compound; symmetry; case; method; valence band maximum below the vacuum level [eV]
(010)-oriented AlAs2In2P surface; Cm; 8.4 Å thick film; r2SCAN; 5.46